Computed values

According to vdW-DF-cx, ZrPtSe₄ (P-3m1, trigonal) (-0.8% isotropic strain within the (0001) plane) has a density of states N(E) averaged over approximately E_F ± 0.2 eV of 0.151 states/eV per atom.
According to PBE, Ru₂Cu₃ (R-3m, rhombohedral) has a density of states N(E) averaged over approximately E_F ± 0.2 eV of 0.764 states/eV per atom.
At the RPBE level, NiIn₂ (P-3m1, trigonal) shows a density of states N(E) averaged over approximately E_F ± 0.2 eV of 0.589 states/eV per atom and a mean magnitude of the group velocity on the Fermi surface of 6.159 10⁵ m/s.
According to rev-vdW-DF2, TiPtSe₄ (P-3m1, trigonal) (same cell size and shape as CrPtSe₄) has a density of states N(E) averaged over approximately E_F ± 0.2 eV of 0.322 states/eV per atom.